Computed values

We ran PBE on InSb [Pmmn] (-3% uniaxial strain along [010]) and found that its unit cell dimension a is 5.844 Å, its lattice parameter b is 5.962 Å, its cell parameter along the c axis is 3.258 Å, its volumetric mass density is 6.921 g cm⁻³, its mean nearest-neighbour distance is 3.047 Å and its shortest Sb–X distance (X in the first shell) is 3.047 Å. Measurements on unstrained InSb (zincblende, F-43m) find a density of 5774 kg/m³ (300 K).